[HSE06] Cd2ZnS2Te (Imm2), (100) surface, 8.3 Å film: calculated band gap = 2.3 eV
[PET-OMAD-S+D3(BJ) (machine-learned potential)] Cl3INV (P-1, #2), 2D slab, 2 ML: cleavage energy = 0.3 J/m2
[HSE06+D3] BiI2O2Y (P4mm, #99), 2D slab, 1L (remark: doubtful): electron affinity = 4.1 eV
[vdW-DF-cx] ClFeO4W (P4/nmm, #129) (remark: not the ground state; doubtful): hole mass (harmonic mean over directions) = 2.508 m_e
[PBEsol] ordered Ga0.8Al0.2P (R3m, #160), (11-20) surface, 5.8 Å slab: ionization energy = 5.5 eV
[OFR2] Sc5Si3 (P6_3/mcm, #193), point defect Rh_Sc (8-fold site), 1 out of 20: density of states within about 0.4 eV of the Fermi level = 0.643 states/eV per atom
[r2SCAN] CoMoTaTi (F-43m, #216), (110) surface, 8.7 Å slab: work function = 4.6 eV
[r2SCAN] La2NiO6Zn (C2/m, #12), neutral point defect Va_La, supercell size: 40 atoms: largest spin moment on one atom = 0.499 μB
[TPSS] Al3As5Ga2InP (Cm, #8): hole mass (harmonic mean over directions) = 0.191 m_e
[HISS] GeMg2PtSr (I4mm, #107): density of states within about 0.4 eV of the Fermi level = 0.309 states/eV per atom
[HSE06] Ge2NiPd2V (P-4m2, #115): density of states within about 0.4 eV of the Fermi level = 0.376 states/eV per atom, spin polarisation near the Fermi level = -19.77 %, largest spin moment on one atom = 2.299 μB
[HSE06] O3SiSr (Pna2_1, #33), (010) surface, 22.5 Å slab: electron affinity = 1.2 eV
[PBEsol+D3] FK3O4Se (I4/mcm, #140), point defect H_F, 1 out of 4 (remark: doubtful): calculated widest gap near the Fermi level = 2.027 eV
[MACE-MPA-0 (machine-learned potential)] ordered MgGa0.5Al0.5InO4 (Cm, #8): bulk modulus = 149 GPa
[PET-OMat-S (machine-learned potential)] tilasite (AsCaFMgO4), point defect Sb_As, 1 out of 4: substitution energy = 1.0 eV
[HSEsol] Pd3Sn (I4/mmm), (100) surface, 6.1 Å film (remark: doubtful: it includes the strain energy of another functional's geometry): surface energy = 1.6 J/m2
[r2SCAN+D3(BJ)+SOC] Hg2S3Zn (Cmc2_1, #36), (010) surface, 3.5 Å slab (remark: doubtful: it includes the strain energy of another functional's geometry): surface energy = 0.3 J/m2
[HLE16] Cl6GeRbV (P312, #149): calculated band gap = 0.4 eV
[r2SCAN] AlIn2MgSr (I-4m2, #119): lattice constant a = 4.599 Å, lattice constant c = 12.43 Å
[r2SCAN] PdAg5 (Cmmm): density of states within about 0.4 eV of the Fermi level = 0.259 states/eV per atom
[EV93] IrRh4 (I4/m, #87): density of states within about 0.2 eV of the Fermi level = 1.274 states/eV per atom
[r2SCAN] ordered PbCdS1.5Te0.5 (Cm, #8): hole mass (harmonic mean over directions) = 0.506 m_e
[PBEsol] PbPdYb (P-62m, #189), (10-10) surface, 20.3 Å slab (remark: doubtful): density of states within about 0.2 eV of the Fermi level = 3.218 states/eV per atom
[r2SCAN+SOC] Ir6TaW (P4/mmm, #123), neutral point defect Va_Ir (site 2 of 2), 32-atom cell, μi = μi(pure element) (remark: doubtful: it includes the strain energy of another functional's geometry): defect formation energy = 2.7 eV